First-principles data

Ti impurity in the Σ7 (0001) twist GB of hcp Ru, solute on the Ru site 1.1 Å away from the interface plane, boundary area of 1.33 nm² per solute atom by DFT-r2SCAN (remark: this method missed its lab check) → solute binding energy relative to a substitutional site in bulk Ru, negative if bound -0.33 eV